Calculations on ZnHf4N3 (P63/mmc) with DFT-r2SCAN yield an E_form of -1.47 eV/atom. With DFT-r2SCAN, we obtain for TlTiTaO5 (Pnma) an E_form of -2.76 eV/atom. With DFT-r2SCAN, we obtain for Mn2FeGe (F-43m) an E_form of -0.05 eV/atom. Calculations on Zr2RhB6 (Pbam) with DFT-r2SCAN yield an E_form of -0.77 eV/atom. Calculations on PaOI3 (C2/m) with r2SCAN+rVV10 yield an E_form of -1.84 eV/atom. With r2SCAN+rVV10, we obtain for Ac2SbN (P4/nmm) an E_form of -1.49 eV/atom. With DFT-r2SCAN, we obtain for Ni5As4Te2 (P-3m1) an E_form of -0.27 eV/atom. With r2SCAN+rVV10, we obtain for Y5Zr2BCl12 (P-1) an E_form of -2.19 eV/atom. Calculations on CsTlTe (Pnma) with DFT-r2SCAN yield an E_form of -0.86 eV/atom. With DFT-r2SCAN, we obtain for Mg9In14GeS32 (P1) an E_form of -1.03 eV/atom. Calculations on Lu15IrO24 (R-3) with DFT-r2SCAN yield an E_form of -3.62 eV/atom. Calculations on Mg2CoGa2 (I4/mmm) with DFT-r2SCAN yield an E_form of -0.06 eV/atom. With r2SCAN+rVV10, we obtain for Cs6Ag3Ta2SbTe12 (Fddd) an E_form of -0.73 eV/atom. With HSEsol, we obtain for Li4CaMg2Si2N6 (P-1) an E_form of -1.04 eV/atom. With DFT-r2SCAN, we obtain for Ba3HgNb2O9 (P-3m1) an E_form of -2.80 eV/atom. Calculations on Y3Pt4 (R-3) with DFT-r2SCAN yield an E_form of -1.30 eV/atom. With DFT-r2SCAN, we obtain for CsTaAs2O6 (Cm) an E_form of -2.08 eV/atom. With DFT-r2SCAN, we obtain for Tb4Zr2N5 (R-3m) an E_form of -1.76 eV/atom. With DFT-r2SCAN, we obtain for NbGaGe (Fdd2) an E_form of -0.34 eV/atom. Calculations on Li2ScInO4 (I-4m2) with DFT-r2SCAN yield an E_form of -2.58 eV/atom. Calculations on Ta2SiC3 (R3m) with DFT-r2SCAN yield an E_form of -0.23 eV/atom. Calculations on Pb2HfO6 (Pbcn) with DFT-r2SCAN yield an E_form of -1.89 eV/atom. With DFT-r2SCAN, we obtain for cesium orthoborate (Cs3BO3) (R-3c) an E_form of -1.99 eV/atom. Calculations on Ra2ZnTeO6 (Fm-3m) with DFT-HSE06 yield an E_form of -1.92 eV/atom. Calculations on NbSbO5 (Cc) with DFT-r2SCAN yield an E_form of -2.04 eV/atom. With DFT-r2SCAN, we obtain for filled skutterudite BaRu4Sb12 an E_form of -0.39 eV/atom. With DFT-r2SCAN, we obtain for Ti2MoBe (P4/mmm) an E_form of -0.10 eV/atom. With DFT-r2SCAN, we obtain for MgZr12C8O8 (R-3m) an E_form of -2.02 eV/atom. Calculations on Zn15Sn16GeO48 (R3) with r2SCANh yield an E_form of -1.72 eV/atom. Calculations on KLiGeAs2 (I-4m2) with DFT-r2SCAN yield an E_form of -0.49 eV/atom. Calculations on SrAgCuSiSe4 (I-4) with HSE06+D3 yield an E_form of -0.89 eV/atom. Calculations on Ba23CuW7ReO48 (F-43m) with r2SCANh yield an E_form of -2.75 eV/atom.